Computed values

crystal; system; theory; Bader charge of Te (mean over 3 atoms 2.9 Å from the defect's centre) [e]; Bader charge of Te (one atom 3.0 Å from the defect's centre) [e]; Bader charge of Cd (mean over 5 atoms 4.6 Å from the defect's centre) [e]; Bader charge of Cd (mean over 7 atoms 4.7 Å from the defect's centre) [e]
CdTe; Na_Cd defect, in the q = -1 charge state; r²SCAN; -0.72; -0.72; 0.60; 0.60